We ran HSE06+D3(BJ) on trigonal Ti2Pt3S3Se7 (P3m1) (under 3 GPa pressure) and found that its calculated band gap is 0.00 eV. When TaW2BC (Pmc21) is calculated with DFT (r2SCAN), the density of states within about 0.2 eV of the Fermi level is 0.466 states/eV per atom. We ran DFT (LDA) on orthorhombic BeCu2SiS4 (Ama2) and found that its volume is 15.9 Å³/atom. When rhombohedral Zr6CBi (R-3) (in the Zr6CSb lattice) is calculated with DFT (PBEsol), the density of states within about 0.2 eV of the Fermi level is 0.779 states/eV per atom, the shear modulus (Hill average) is 52.72 GPa, the Young's modulus (Hill average) is 137.4 GPa, the elastic constant C11 is 185.8 GPa, the elastic constant C12 is 69.91 GPa and the elastic constant C13 is 85.85 GPa. When CsNaCd2P2 (P4mm) is calculated with DFT (r2SCAN), the energy of formation is -0.40 eV/atom. We ran hybrid DFT (HSE06) on monoclinic Cs2RbKCd4Sb4 (C2/m) and found that its calculated band gap is 0.70 eV. We ran rev-vdW-DF2 on rhombohedral MnPt3O8 (R-3m) and found that its net moment is 0.25 μB/atom. When tetragonal AlNb4Mo5 (P4/mmm) is calculated with DFT (LDA), the density of states within about 0.2 eV of the Fermi level is 0.854 states/eV per atom. We ran EAM (force field) on orthorhombic CoAgCuAl (Pmmm) (remark: doubtful: it relaxed to a cell whose proportions differ from the given one's by over 8%; without LO-TO splitting) and found that its top optical phonon is 289 cm-1. When hexagonal Zn3S2Te (P6_3mc) is calculated with DFT (PBEsol) (remark: doubtful: the gap is so narrow that the bands may be inverted), the mean electron mass is 0.12 m_e. When C34H44 (P-1) (at 4.5 GPa) is calculated with HISS, the mean electron mass is 1.79 m_e. When cubic LaAlSe3 (Pm-3m) is calculated with DFT (PBEsol), the volume is 23.2 Å³/atom. We ran DFT (PBEsol) on hexagonal Zr4CdC2As (P-6m2) and found that its energy of formation is -0.82 eV/atom. We ran MS0 on Ti4CoPt (P4/mmm) and found that its energy of formation is -0.60 eV/atom. We ran HSE12s+SOC on cubic GaSnBi2 (Fm-3m) (remark: without LO-TO splitting) and found that its top optical phonon is 79 cm-1. We ran EV93 on orthorhombic Y2ScAlN4 (Pmmm) (remark: doubtful) and found that its mean electronic relative permittivity is 10.20 and its long-wavelength refractive index (mean over directions) is 3.194.